First-principles data

* [VO(NH₃)(H₂O)₄]2+ in water, octahedral, S = 1/2: B3LYP-D4/C-PCM with no outer waters V–N(ammine) bond distance 2.100 Å, V–O(oxo) bond distance 1.575 Å, length of the shortest V–OH₂ bond 2.064 Å, longest V–OH2 bond length 2.243 Å
* CH₃CHCH₂* dissociation to CH₂CHCH₂* + H* at the (111) surface of nickel: rev-vdW-DF2 C–H distance in the transition state, breaking bond 1.44 Å, rigid-slab imaginary frequency at the first-order saddle point, given as a positive number 823 cm^-1, net charge on the adsorbate at the saddle point (Bader partitioning) -0.21 e, ZPE difference between transition state and initial state -0.13 eV
* HfN (Fm3̄m), random distribution of Si on the Hf sublattice, 12.0 defects per 100 lattice sites, i.e. 24% of the Hf sublattice: LDA on PBEsol geometries (remark: the lattice partly rebuilt itself on relaxing; not fully relaxed) Fermi-level DOS per atom 0.26 states/(eV atom)
* gaseous Ru(NH2)2⁻, quartet, anion of: diamidoruthenium: ωB97M-V//ωB97X-D3(BJ) (remark: a structure keeps a stray imaginary mode) ΔE_elec (doublet − quartet) 0.27 eV
* gaseous Mg(acac)2(C2H4), acac: acetylacetonato: PBE0-D3(BJ) r(Mg-O) between the central atom and the ligand 1.950 Å, r(Mg-C) between the central atom and the ligand 3.422 Å, intrinsic atomic orbital charge on the central Mg 1.66 e, central-atom Mg charge from Bader charge analysis 1.77 e
* WO3 (P21/c), Cl on O's site, on the 4e site with 2 W neighbours at a mean 1.97 Å, in the growth that favours it most, with chemical potentials relative to the elements of -1.2 eV for Cl and -2.3 eV for O: r²SCAN with HSE06 band edges + a hydrogenic model with r²SCAN's band mass (remark: not converged with the cell's size; not checked against measurements) E_form at the VBM (q = 0) 1.46 eV
* amorphous 2:1:3 indium-gallium-zinc oxide, O atom (bonded to 2 In and 3 Zn; to 2 In and 2 Zn without the defect; 3.07 Å from the defect) at an O vacancy holding two H (charge 0; as two H on metals; the missing O was bonded to 1 In and 2 Zn; nearest metals Zn at 2.2 Å, In at 2.2 Å, Zn at 2.4 Å, In at 2.9 Å and Zn at 3.2 Å): r²SCAN (remark: not checked against measurements; a learned potential made the glass; with the core hole its sign may differ) initial-state O 1s binding energy relative to the average for oxygen in the defect-free film 0.35 eV, initial-state O 1s core-level shift (CLS) from the same atom's binding energy in the pristine structure -0.10 eV
* AlCp adsorbed on Al/Ni-terminated NiAl(110): rev-vdW-DF2 shortest interfacial Al–Ni bond, adsorbate Al to surface Ni 2.38 Å, nearest-neighbor distance from adsorbate Al to surface Al 2.84 Å, Al–C bond length in the adsorbate 2.25 Å, maximum C-C bond length within the adsorbate 1.43 Å
* gas-phase reaction SiCl3(StBu) → SiCl3 + StBu: a collision-limit estimate on PBE0-D3(BJ) (remark: not checked against measurements) upper-bound log10 k(p→∞) at 200 °C, with k in s⁻¹ -19.3, upper-bound log10 k(p→∞) at 300 °C, with k in s⁻¹ -12.5, upper-bound log10 k(p→∞) at 400 °C, with k in s⁻¹ -7.8
* clean (0001) facet of Ru, reaction RuO4 → RuO4* (between the inhibitors) at a full inhibitor layer of CF3COOH (bound by CF3COOH → C2O2F3* + ½ H2; 6.3 per nm²), less one molecule per cell,, 10 Pa gas pressure, 1.57 nm² cell: transition-state theory on r²SCAN+rVV10 (remark: not checked against measurements; from a constrained structure, not a true saddle; the inhibitors move aside, over an unknown barrier; the top may be a constrained point on the way into the layer; with estimated vibrations) log10 of the net turnover frequency in s⁻¹ at 150 °C, neglecting competing reactions -5.0, log10 of the net turnover frequency in s⁻¹ at 250 °C, neglecting competing reactions -4.0, log10 of the net turnover frequency in s⁻¹ at 350 °C, neglecting competing reactions -3.2
* the second transition state in the aqueous cleavage of the Zn-O bond of Zn(OH)(H2O)2-OZn(OH)(H2O)2 (a cluster model of an oxide of In, Ga, Zn or Sn, such as IGZO or ITO) by F⁻, 3 further explicit waters, etchant at 1 mol/L, a path on which the metal first binds the new group; at this point: Zn-O breaks: B3LYP-D4/C-PCM Zn–O(leaving group) distance 2.928 Å, absolute value of the imaginary frequency 76 cm^-1
* ferroelectric orthorhombic ZrO₂, bismuth-for-zirconium substitution (Bi_Zr), under the most favourable growth conditions for the dopant, Δμ_Bi = -1.56 eV and Δμ_Zr = -8.99 eV relative to the elemental phases: r²SCAN with HSE06 band edges (remark: not checked against measurements) E_form at the VBM (q = +1) -0.61 eV, E_form at the VBM (q = 0) 1.39 eV, E_form at the VBM (q = -1) 3.30 eV, E_form (EF at midgap) 0.55 eV
* single Ir atom on freestanding GaS monolayer with one S vacancy in the top S layer: r²SCAN+rVV10 (remark: this method missed its lab check) maximum binding energy over all sites, relative to the free atom (positive = bound) 7.74 eV, most favorable site energy measured from bulk iridium -0.16 eV, energy at the global minimum site vs. adatom on the pristine sheet -4.47 eV
* pair of neutral Ru and Tl atoms in vacuum, lowest electronic state found, relative to the separated-atom limit: scalar-relativistic PBE0 (remark: not checked against measurements) V(r = 0.9 Å) 458.2 eV, V(r = 1 Å) 287.9 eV
* amorphous In-Ga-Zn oxide (In:Ga:Zn = 1:3:6), Zn atom (bonded to 5 O; to 4 O without the defect; 2.38 Å from the defect) at interstitial H (charge -1; as a hydroxyl; nearest metals Zn at 2.4 Å, Zn at 2.4 Å, Zn at 2.6 Å, Ga at 2.7 Å and Ga at 2.8 Å): HSE06 on r²SCAN geometries (remark: such values missed their lab check; a learned potential made the glass; metals trap two of the electrons, and in HSE06 such forms are almost never as stable as charge +1; includes a lasting rearrangement of the glass) ⁶⁷Zn NQCC (C_Q) -10.8 MHz
* peroxide defect formed by hole self-trapping (charge state +2) in low-density a-InGaZnO₄ (5.53 g/cm³), charge +2, as a peroxide ion, with O bonded to In at 2.18 Å, In at 2.23 Å, and O bonded to In at 2.08 Å, In at 2.52 Å: r²SCAN (remark: a learned potential made the glass; the holes would rather be in the valence band) bond distance R_O–O 1.517 Å, wavenumber of the highest harmonic normal mode of the defect in a frozen host 837 cm^-1, average Bader charge of those O atoms -0.69 e